{"formula": "MgZn4O5", "sg": "#71", "case": "substitutional Ag impurity at the Zn site (Ag_Zn) (site 2 of 2), sublattice concentration 1/20", "xc": "WC", "computed energy gap between occupied and unoccupied states [eV]": 0.245}
{"formula": "In5GaP5Sb", "sg": "#25", "case": "neutral P vacancy (V_P) (site 4 of 5), calculated in a cell of 24 atoms", "xc": "MS1", "computed energy gap between occupied and unoccupied states [eV]": 0.000}
{"formula": "Mn3ZnF8", "sg": "C222", "case": "neutral F vacancy (site 2 of 3), 36-atom cell", "xc": "r2SCAN meta-GGA", "remark": "not the ground state", "computed energy gap between occupied and unoccupied states [eV]": 0.745}
{"formula": "InGa5P6", "sg": "P-4m2", "case": "neutral Ga-on-P antisite (site 2 of 3), 24-atom cell", "xc": "HSE06 hybrid DFT", "computed energy gap between occupied and unoccupied states [eV]": 0.000}
{"formula": "Ga6NP3As2", "sg": "#1", "xc": "HSE06 hybrid DFT", "computed energy gap between occupied and unoccupied states [eV]": 0.070}
{"formula": "GeTe2", "sg": "I-4", "case": "Al substituting for Ge, 1 in 10", "xc": "r2SCAN meta-GGA", "computed energy gap between occupied and unoccupied states [eV]": 0.000}
{"formula": "AgCuS", "sg": "Cmcm", "case": "Mg substituting for Cu, 12.5% Mg", "xc": "DFT (PBEsol)", "computed energy gap between occupied and unoccupied states [eV]": 0.000}
{"formula": "In3Ga3P4As2", "sg": "#1", "case": "substitutional Sn impurity at the As site (Sn_As) (site 1 of 2), sublattice concentration 1/6", "xc": "HSE06 hybrid DFT", "computed energy gap between occupied and unoccupied states [eV]": 0.000}
{"formula": "Ba2HgS3", "sg": "#62", "case": "substitutional P impurity at the S site (P_S) (site 3 of 3), 8.33% P substitution", "xc": "HSE06 hybrid DFT", "computed energy gap between occupied and unoccupied states [eV]": 0.100, "total spin magnetic moment of the cell [Bohr magnetons]": 1, "largest on-site spin moment [Bohr magnetons]": 0.367}
{"formula": "ZrSn3S7Se", "sg": "P3m1", "case": "neutral Li interstitial, 36-atom cell", "xc": "r2SCAN meta-GGA", "computed energy gap between occupied and unoccupied states [eV]": 0.000}
{"formula": "Cd8SSe3Te4", "sg": "P3m1", "case": "Cl substituting for Se (site 2 of 3), 1 in 9", "xc": "HSE06 hybrid DFT", "computed energy gap between occupied and unoccupied states [eV]": 0.000}
{"formula": "SrPdF4", "sg": "#140", "case": "substitutional Pb impurity at the Sr site (Pb_Sr), sublattice concentration 1/4", "xc": "DD-RSH-CAM", "computed energy gap between occupied and unoccupied states [eV]": 7.554}
{"formula": "HfPt2Se3Te3", "sg": "#8", "case": "substitutional S impurity at the Te site (S_Te) (site 3 of 3), sublattice concentration 1/12", "xc": "HSE06+D3(BJ)", "remark": "doubtful: the cells may differ in a second way, such as a distortion that only some of them made, so their differences needn't come from the stated change", "computed energy gap between occupied and unoccupied states [eV]": 0.142, "computed max. energy gap near E_F [eV]": 0.533}
{"formula": "Nb3Ni5Sb5", "sg": "#5", "case": "neutral Ni antisite on the Sb site (Ni_Sb) (site 2 of 3), calculated in a cell of 26 atoms", "xc": "DFT-LDA", "computed energy gap between occupied and unoccupied states [eV]": 0.000}
{"formula": "ZrRh3B", "sg": "#221", "xc": "HSE06 hybrid DFT", "computed energy gap between occupied and unoccupied states [eV]": 0.073}
{"formula": "Ca2YAgSe4", "sg": "#10", "case": "substitutional As impurity at the Se site (As_Se) (next to 2 Ag, 3 Ca and 1 Y), sublattice concentration 1/16", "xc": "DD-PBE0", "computed energy gap between occupied and unoccupied states [eV]": 0.000}
{"formula": "HfZr2TiS8", "sg": "#8", "case": "neutral S vacancy (V_S) (site 6 of 8), calculated in a cell of 24 atoms", "xc": "r2SCAN+D3(BJ)", "remark": "doubtful: the moment doesn't fit the electron count, so bands are partly filled on this k-mesh", "computed energy gap between occupied and unoccupied states [eV]": 0.000}
{"formula": "In2Al4P5Sb", "sg": "#156", "case": "neutral Al vacancy (V_Al) (site 1 of 4), calculated in a cell of 36 atoms", "xc": "HSE06 hybrid DFT", "computed energy gap between occupied and unoccupied states [eV]": 0.000}
{"formula": "Ga2AsBi", "sg": "#122", "xc": "vdW-DF3-opt2", "computed energy gap between occupied and unoccupied states [eV]": 0.000}
{"formula": "Ge5C", "sg": "#164", "xc": "HSE06 hybrid DFT", "computed energy gap between occupied and unoccupied states [eV]": 0.056}
{"formula": "Cd4Zn2S5Te", "sg": "#1", "case": "substitutional Sb impurity at the S site (Sb_S) (site 5 of 5), sublattice concentration 1/10", "xc": "B3LYP", "computed energy gap between occupied and unoccupied states [eV]": 0.000}
{"formula": "Ga4PAs3", "sg": "#115", "case": "neutral P vacancy (V_P), calculated in a cell of 32 atoms", "xc": "r2SCAN+D4", "computed energy gap between occupied and unoccupied states [eV]": 0.000}
{"formula": "Mo2Se3Te", "sg": "#44", "case": "substitutional Bi impurity at the Mo site (Bi_Mo) (site 2 of 3), 25% Bi substitution", "xc": "DFT-LDA", "computed energy gap between occupied and unoccupied states [eV]": 0.000}
{"formula": "Nb3Al2C", "sg": "#213", "case": "substitutional Pb impurity at the Nb site (Pb_Nb), sublattice concentration 1/24", "xc": "HSE06 hybrid DFT", "computed energy gap between occupied and unoccupied states [eV]": 0.000}